Simulation summary

orthorhombic zirconium titanium oxide Zr2TiO6 (Pbcn) / PBE0 / band gap by PBE0 5.84 eV
rhombohedral bismuth tin selenide Bi2Sn3Se6 (R-3m) / PBE0 / band gap by PBE0 0.74 eV
orthorhombic NdGaO3 / PBE0 (remark: 4f levels left out) / band gap by PBE0 6.34 eV [observed: band gap 3.8 eV (single crystal)]